Computed values

## magnesium oxide MgO, Ti substitutional on Mg complexed with an O-site vacancy, charge 0, spin 1, about C4v symmetry, nucleus: Mg with 6 O at 2.09 to 2.11 Å, 3.07 Å from the atom with the most spin, mean of 4 alike
PBEsol on HSE06 geometries results
remark: the isotropic part lacks core polarization
isotropic part of the ²⁵Mg hyperfine tensor: -0.62 MHz
anisotropic ²⁵Mg hyperfine coupling constant b (A∥ = a + 2b): -0.14 MHz